Simulation summary

Calculations on barium-doped HfO2, monoclinic P21/c polymorph, 6.25% cation-site substitution, 3.12% of O sites vacant as compensation (epitaxially strained to the (111) plane of the polar phase at -2% biaxial strain, in its own lowest-energy orientation, single Hf30Ba2O62 SQS) with r2SCAN+rVV10 (remark: the monoclinic phase is strongly distorted) yield a mean Born charge of barium of 2.85 e, a mean Born charge of hafnium of 5.11 e and a mean Born charge of oxygen of -2.56 e.